First-principles data

1. trigonal NaSb2Sn2 (P-3m1): DFT (r2SCAN) volume 31.8 Å³/atom